DFT results

Crystal  Case  Theory  Remark  Spin-spin contribution to the zero-field splitting D [MHz]  Magnitude of the zero-field splitting parameter E (spin-spin contribution only) [MHz]
3C-carborundum  defect pair of a silicon vacancy defect and nitrogen on the carbon site, 3C host, spin-3/2 center in the 0 charge state, symmetry close to C_3v  PBEsol on HSE06 geometries  such values missed their lab check; a state with opposed spins is lower; not HSE06's ground state; not corrected for spin contamination  1011  0.00
cubic diamond (carbon)  fluorine substitutional, q = -1, S = 1, approx. C3v  DD-PBE0 on HSE06 geometries  such values missed their lab check; not corrected for spin contamination  3173  0.00